Simulation summary

Task: estimate the HSE06 on r²SCAN geometries result for an O atom (bonded to 1 In and 2 Ga; 3.24 Å from the defect) at an O vacancy (charge +2; the missing O was bonded to 1 In and 2 Ga; nearest metals In at 2.0 Å, Ga at 2.3 Å, Ga at 2.5 Å, Ga at 3.5 Å and Ga at 3.7 Å) in amorphous phase of In-Ga-Zn-O with 2:3:1 cation stoichiometry (remark: such values missed their lab check; a learned potential made the glass; includes a lasting rearrangement of the glass).
Answer: ¹⁷O C_Q 5.69 MHz

Q: What does r²SCAN+rVV10 give for a top Pd atom (originally bonded to 4 Cl) carrying 2 OH (the surface has 2 Cl fewer) on α-PdCl2(110) (1.55 nm² cell)?
A: The Bader charge on Pd is 0.82 e, the total Bader charge of the ligands is -0.83 e, the outward displacement of the Pd atom is -0.12 Å, the length of the shortest bond between Pd and a surface atom is 2.33 Å and the number of surface atoms still bonded to the Pd atom is 2.

Task: estimate the ωB97M-V/SMD//B3LYP-D4 result for aqueous Al-P scission with HCl as the etching species (Al(OH)₂(H₂O)-PH₂ cluster for AlP) (microsolvated by 3 additional H2O, c(preassociated etchant) = 1 mol/L, entering ligand first adds to the metal center) (remark: this method missed its lab check; the metal has fewer neighbors than in many solids, so may react far more easily than its film; the metal may hold too few waters; ωB97M-V's barriers on metals are below measured ones).
Answer: overall free-energy barrier ΔG‡ (25 °C, largest climb from the reactants or any earlier minimum) 44.8 kJ mol⁻¹ and base-10 logarithm of the per-bond Eyring rate in s⁻¹ at 25 °C and a pre-associated etchant concentration of 1 mol L⁻¹ 4.9

Q: What does DFT (r2SCAN) give for dissolved Ge in zirconium diboride in P6/mmm, No. 191 (element-rich limits at μi = μi(pure element) or where a vacancy formation energy reaches zero, other compounds neglected) (remark: this method missed its lab check; may not be converged with the cell's size; this route is in doubt)?
A: The equilibrium activation energy for diffusion by the Zr vacancy mechanism, relative to its most stable site (Zr-rich limit) is 13.83 eV and the equilibrium activation energy for diffusion by the Zr vacancy mechanism, relative to its most stable site (B-rich limit) is 5.83 eV.

Q: What does RPBE give for O solute diffusion in the bcc W lattice (remark: the same calculation in r2SCAN missed its lab check)?
A: The Qd, including any defect formation is 0.21 eV.

Q: What does DFT (r2SCAN) give for Ge on Al's site next to Sc on Al's site in wurtzite AlN in P63mc (charge -1, atom: N with 3 Al at 1.89 to 1.90 Å and 1 Ge at 1.99 Å, 2.0 Å from the defect)?
A: The ground-state Bader charge of N is -2.18 e and the defect-induced change in the Bader charge on nitrogen is 0.23 e.

Task: estimate the DFT (r2SCAN) result for an O atom (bonded to 3 Ga and 1 Zn at 1.88 to 2.29 Å) in amorphous phase of In-Ga-Zn-O with 1:2:1 cation stoichiometry (pristine, quenched model 8) (remark: such values missed their lab check; a learned potential made the glass).
Answer: ¹⁷O C_Q 3.34 MHz and EFG tensor asymmetry 0.74

Task: estimate the optB88-vdW//rev-vdW-DF2 result for the dissociation of Ni(CH₃CH(CH₂)NCHCHNCH(CH₃)CH₃)* into Ni* and CH₃CH(CH₂)NCHCHNCH(CH₃)CH₃* on Al-terminated NiAl(100) (remark: this method puts whole depositions too far uphill).
Answer: ΔE_rxn (species adsorbed separately) -0.30 eV

Q: What does r²SCAN+rVV10 give for a top Al atom (originally bonded to 6 F) carrying 1 SCH3 (the surface has 1 F fewer) on α-AlF₃(01-12) at its sixfold-coordinated site (surface unit cell of 1.92 nm²)?
A: The Bader charge on Al is 2.61 e, the total Bader charge of the ligands is -0.70 e, the outward displacement of the Al atom is -0.12 Å, the length of the shortest bond between Al and a surface atom is 1.82 Å and the number of surface atoms still bonded to the Al atom is 5.

Task: estimate the transition-state theory with Eckart tunneling on PBE0-D3(BJ)//ωB97X-D3(BJ) result for the gas-phase oxygen transfer Ir(CH2CHCH2)(CO)3 + N2O → IrO(CH2CHCH2)(CO)3 + N2 (remark: the same calculation in ωB97M-V missed its lab check on rates; the pair may be trapped as a complex; a far lower saddle may exist).
Answer: log10(k∞/cm³ molecule⁻¹ s⁻¹) at 100 °C -40.6, log10(k∞/cm³ molecule⁻¹ s⁻¹) at 200 °C -34.7, log10(k∞/cm³ molecule⁻¹ s⁻¹) at 300 °C -30.9 and log10(k∞/cm³ molecule⁻¹ s⁻¹) at 400 °C -28.1

Task: estimate the transition-state theory on RPBE with rev-vdW-DF2's prefactor result for an isolated O adatom on clean β-Mo₂N(001) (remark: the same calculation in r2SCAN+rVV10 missed its lab check on barriers).
Answer: per-path rate constant for hopping in the direction with the second-lowest barrier at 25 °C 1.4e+06 s⁻¹, per-path rate constant for hopping in the direction with the second-lowest barrier at 100 °C 3.3e+07 s⁻¹, per-path rate constant for hopping in the direction with the second-lowest barrier at 250 °C 1.2e+09 s⁻¹ and per-path rate constant for hopping in the direction with the second-lowest barrier at 400 °C 8.7e+09 s⁻¹

Q: What does PW6B95-D3(BJ)//ωB97X-D3(BJ) give for the pre-reactive complex for the oxidative addition reaction RhCl₃ + H₂S → RhH(SH)Cl₃ in the gas phase (singlet state) (remark: not checked against measurements; a ground state's spin is unsure)?
A: The relative enthalpy ΔH at 298 K (isolated reactants taken as zero) is -100.8 kJ mol⁻¹.